| compound | symmetry | case | method | hole effective mass (harmonic mean over directions) [m_0] |
|---|---|---|---|---|
| AgSbS16F6 | No. 15 | at p = 1.5 GPa | DFT (LDA) | 2.179 |